Computed values

| Crystal | Symmetry | System | Theory | Remark | m$_{h}$* (harmonic average over directions) [mₑ] |
|---|---|---|---|---|---|
| Ti2N2O | Cmc21 | +2.4% shear strain between [100] and [001] | DFT-PBE | doubtful | 1.844 |
| LaYAl$_{2}$O$_{6}$ | P4/mmm | - | DFT (LDA) | - | 0.802 |